Calculated properties

Task: estimate the r²SCAN+rVV10 result for the pentavanadium trisilicide (110)/calcium oxide (100) interface, lattice match 2.
Answer: shortest interatomic distance across the interface 2.03 Å and interface dipole (ID) 3.18 eV

Task: estimate the r²SCAN+rVV10 result for the boron phosphide (111)A/barium carbonate (001) interface, lattice match 2.
Answer: shortest interatomic distance across the interface 1.50 Å

Task: estimate the r²SCAN+rVV10 result for the Cu₆Sn₅(001)/silica(101) (P4₃2₁2) interface.
Answer: shortest interatomic distance across the interface 2.00 Å

Task: estimate the r²SCAN+rVV10 result for the YNi₂(111)/barium orthoplumbate (001) interface.
Answer: shortest interatomic distance across the interface 1.83 Å and interface dipole (ID) 1.61 eV

Q: What does r²SCAN+rVV10 give for Pmmn Cu3Ge(100) on P-6m2 ZrTe(10-11)?
A: The shortest interatomic distance across the interface is 2.68 Å and the work function difference (film minus the substrate) is 1.62 eV.

Q: What does r²SCAN+rVV10 give for the LaPb₃(110)/cubic carbon(110) interface, lattice match 2?
A: The shortest interatomic distance across the interface is 2.44 Å.

Q: What does r²SCAN+rVV10 give for the Pt₅Se₄(001)/cubic gallium nitride (110) interface?
A: The shortest interatomic distance across the interface is 2.15 Å and the interface dipole (ID) is -0.0397 eV.

Q: What does r²SCAN+rVV10 give for the indium(110)/KPrTe₂(101̄4) interface?
A: The shortest interatomic distance across the interface is 3.51 Å and the interface dipole (ID) is 0.232 eV.

Q: What does r²SCAN+rVV10 give for the Ru₂Si(010)/CaGeN₂(100) interface?
A: The shortest interatomic distance across the interface is 1.96 Å and the interface dipole (ID) is 2.07 eV.

Task: estimate the r²SCAN+rVV10 result for the AuSn(101̄1)/calcium peroxide (001) interface.
Answer: shortest interatomic distance across the interface 1.95 Å and interface dipole (ID) 0.500 eV

Task: estimate the r²SCAN+rVV10 result for the nickel(II) sulfide (022̄1)/cubic cadmium sulfide (110) interface.
Answer: shortest interatomic distance across the interface 2.21 Å and interface dipole (ID) 0.269 eV

Q: What does r²SCAN+rVV10 give for the titanium nitride (100)/RbTbS₂(101̄4) interface?
A: The shortest interatomic distance across the interface is 2.49 Å and the interface dipole (ID) is 0.282 eV.

Task: estimate the r²SCAN+rVV10 result for the tungsten diboride (0001)/cadmium telluride (110) interface.
Answer: shortest interatomic distance across the interface 2.68 Å and interface dipole (ID) 0.892 eV

Q: What does r²SCAN+rVV10 give for the cobalt disilicide (111)/RbSmO₂(0001) interface?
A: The shortest interatomic distance across the interface is 3.63 Å and the interface dipole (ID) is 3.22 eV.

Q: What does r²SCAN+rVV10 give for the tantalum digermanide (101̄1)/yttrium tantalate (001) interface?
A: The shortest interatomic distance across the interface is 1.98 Å and the interface dipole (ID) is -0.0714 eV.

Task: estimate the r²SCAN+rVV10 result for Fm-3m Pt(100) on Fm-3m ScN(100).
Answer: shortest interatomic distance across the interface 2.09 Å and interface dipole (ID) 2.25 eV